DFT results

At the LDA level, Hf3SSe3Te2 (Cm) (+1.6% biaxial strain in the (100) plane, other dimensions held) (remark: doubtful: the gap is so narrow that the bands may be crossed or inverted) shows a computed energy gap of 0.04 eV.